Computed values

Formula; System; Theory; Remark; Intrinsic activation barrier (referenced to the adsorbed reactants) [eV]; Transition state energy ETS referenced to the free reactants [eV]; Reverse activation energy relative to the adsorbed products [eV]; Overall energy barrier (largest increase from any state to a subsequent one, including desorption) [eV]
amorphous SiO₂ with a surface F coverage of 4.1 nm⁻²; "etch step (*O)SiF3 + HF(g) + H2O(g) → *OH + H2O(g) + SiF4(g) (HF breaking the last Si-O back bond, with H2O as the proton's relay; once the site has reacted with 2 HF), reacting Si initially has nearest neighbors F at 1.56, 1.57 and 1.57 Å and O at 1.60 Å and loses its bond to the one at 1.60 Å, 1.45 nm² cell"; r²SCAN+rVV10; "this method missed its lab check on barriers; a higher saddle may lie on the way; one patch of a glass that a learned potential made; one site of one small amorphous model; the saddle covers only part of the step; the saddle may be that of another motion; the surface is metastable, as it has a lower form"; 0.66; -0.56; 0.49; 1.21